Calculated properties

formula & system & functional & remark & result \\
\hline
Si0.5Ge0.5(100)-(2×1), with one H on each dimer atom & recoil ejection of H from the surface, kick 50° from the outward normal at a random open azimuth to the H atom, which has 1 H-Ge bond to the surface and is outermost, 1.22 nm² cell at 0 K & DFT (r2SCAN) & Bader's method divides the host's own bonds unreliably & pre-recoil average Bader net charge of the germanium atoms bonded to it 0.20 e \\
Mo substituting for Si near the interface of amorphous SiO2 on single-layer MoS2 & 4.2 Å into the amorphous SiO2 from interface 2, at a site bonded to 4 O & r2SCAN+rVV10 & one site in one model; shallow levels aren't counted & q_stable at E_F = E_V(monolayer MoS2) 1 e; thermodynamically stable charge state q at E_F = E_c of monolayer MoS2 0.00 e \\